Calculated properties

r²SCAN+U shifted to the HSE06 gap predicts that BaO8TaV2 [P1] has a calculated onset above band gap of 0.15 eV, an onset of direct absorption at 10 per μm of 2.30 eV, a direct absorption at 589 nm of 3.5 per μm and an efficiency of an ideal solar cell 0.5 μm thick by direct absorption of 19.8 %.

r²SCAN shifted to the HSE06 gap + spin-orbit coupling gives KRbTe2Tl2 [P-3m1] a calculated onset above band gap of 0.10 eV, an onset of direct absorption at 10 per μm of 1.94 eV, a direct absorption at 589 nm of 20 per μm and an efficiency of an ideal solar cell 0.5 μm thick by direct absorption of 29.4 %.

r²SCAN shifted to the HSE06 gap predicts that GeInO6Sb [P42nm] has a calculated onset above band gap of 0.80 eV, an onset of direct absorption at 10 per μm of 4.80 eV, a direct absorption at 589 nm of 0.00 per μm and an efficiency of an ideal solar cell 0.5 μm thick by direct absorption of 1.4 %.

r²SCAN shifted to the HSE06 gap + spin-orbit coupling gives AgBi2K5 [R-3m] a calculated onset above band gap of 0.52 eV, an onset of direct absorption at 10 per μm of 1.58 eV, a direct absorption at 589 nm of 18 per μm and an efficiency of an ideal solar cell 0.5 μm thick by direct absorption of 6.2 %.

r²SCAN+rVV10 shifted to the HSE06 gap predicts that C13H11Cl2NO4 [P-1] has a calculated onset above band gap of 0.09 eV, an onset of direct absorption at 10 per μm of 2.49 eV, a direct absorption at 589 nm of 0.00 per μm and an efficiency of an ideal solar cell 0.5 μm thick by direct absorption of 7.5 %.

r²SCAN+rVV10 shifted to the HSE06 gap gives AsPRb6 [P-6m2] a calculated onset above band gap of 0.23 eV, an onset of direct absorption at 10 per μm of 1.72 eV, a direct absorption at 589 nm of 19 per μm and an efficiency of an ideal solar cell 0.5 μm thick by direct absorption of 10.2 %.

r²SCAN+rVV10 shifted to the HSE06 gap predicts that Br5ClCs2Ta [I4mm] has a calculated onset above band gap of 0.25 eV, an onset of direct absorption at 10 per μm of 2.67 eV, a direct absorption at 589 nm of 0.14 per μm and an efficiency of an ideal solar cell 0.5 μm thick by direct absorption of 5.2 %.

r²SCAN shifted to the HSE06 gap predicts that AlCrS6Sc2 [R3] has a calculated onset above band gap of 0.55 eV, an onset of direct absorption at 10 per μm of 2.83 eV, a direct absorption at 589 nm of 0.00 per μm and an efficiency of an ideal solar cell 0.5 μm thick by direct absorption of 8.8 %.